Computed values

Q: What does vdW-DF2 give for NiO$_{2}$ (P6$_{3}$/mmc, #194)?
A: The ΔE$_{f}$ is -0.91 eV/atom.

Task: estimate the PBEsol result for SrPbHf2O6 (P42/mcm).
Answer: ΔE$_{f}$ -3.08 eV/atom

Task: estimate the SevenNet-0 (machine-learned potential) result for BaIO$_{2}$Sc (Cmcm, #63).
Answer: ΔE$_{f}$ -2.77 eV/atom

Task: estimate the r²SCAN result for CoFeNiPt (Pmmm, #47) (remark: doubtful: it includes the strain energy of another functional's geometry).
Answer: ΔE$_{f}$ -0.22 eV/atom

Q: What does PBE give for FGe$_{2}$PZr$_{2}$ (P4mm, #99)?
A: The ΔE$_{f}$ is -1.13 eV/atom.

Task: estimate the WC result for Au2Ta2P3Cl3 (Amm2).
Answer: ΔE$_{f}$ -0.48 eV/atom

Task: estimate the PET-OMat-S (machine-learned potential) result for ordered As$_{2}$S$_{1.5}$Te$_{1.5}$ (C2/m, #12) (remark: doubtful: it includes the strain energy of another functional's geometry).
Answer: ΔE$_{f}$ 0.04 eV/atom

Task: estimate the PET-MAD-S 1.6 (machine-learned potential) result for C$_{5}$Ta$_{3}$Ti$_{2}$ (C2/m, #12).
Answer: ΔE$_{f}$ -0.91 eV/atom

Task: estimate the PET-OMat-S (machine-learned potential) result for CN$_{2}$Nb$_{2}$Zr (I4/mmm, #139).
Answer: ΔE$_{f}$ -1.00 eV/atom

Q: What does PBEsol give for B2NP (R3m)?
A: The ΔE$_{f}$ is -0.35 eV/atom.

Task: estimate the PBEsol result for ordered Mg$_{0.5}$Zn$_{0.5}$O (Cmmm, #65).
Answer: ΔE$_{f}$ -2.07 eV/atom

Q: What does r²SCAN+D3(BJ) give for tetragonal LLTO (LaLiO$_{6}$Ti$_{2}$)?
A: The ΔE$_{f}$ is -3.32 eV/atom.